Simulation summary

DFT (r2SCAN) run on intermetallic Sc₃Sn₂ [#127] finished: colour CIELAB (L*) = 73, colour CIELAB (a*) = 0.00, colour CIELAB (b*) = 5, colour CIELAB (C*) = 5
r2SCAN+rVV10 run on yttrium zirconium antimonide (Y₄ZrSb₅) [#87] finished: colour CIELAB (L*) = 71, colour CIELAB (a*) = -1, colour CIELAB (b*) = 1, colour CIELAB (C*) = 2
DFT (r2SCAN) run on intermetallic ZrPd₆Au₂ [#136] finished: colour CIELAB (L*) = 79, colour CIELAB (a*) = 2, colour CIELAB (b*) = 2, colour CIELAB (C*) = 3
DFT (r2SCAN) run on rhodium platinum germanide (RhPtGe₂) [#31] finished: colour CIELAB (L*) = 77, colour CIELAB (a*) = -2, colour CIELAB (b*) = -1, colour CIELAB (C*) = 2
DFT (r2SCAN) run on intermetallic MgPd₈Zn₂ [#12] finished: colour CIELAB (L*) = 82, colour CIELAB (a*) = 0.00, colour CIELAB (b*) = 5, colour CIELAB (C*) = 5
DFT (r2SCAN) run on intermetallic Ni₅CuGa₄ [#123] finished: colour CIELAB (L*) = 75, colour CIELAB (a*) = 2, colour CIELAB (b*) = 7, colour CIELAB (C*) = 7
DFT (r2SCAN) run on intermetallic Sc₅Al₂ [#166] finished: colour CIELAB (L*) = 79, colour CIELAB (a*) = -1, colour CIELAB (b*) = 4, colour CIELAB (C*) = 4
DFT (r2SCAN) run on calcium copper germanide (Ca₂Cu₃Ge₅) [#72] finished: colour CIELAB (L*) = 78, colour CIELAB (a*) = 1, colour CIELAB (b*) = -1, colour CIELAB (C*) = 1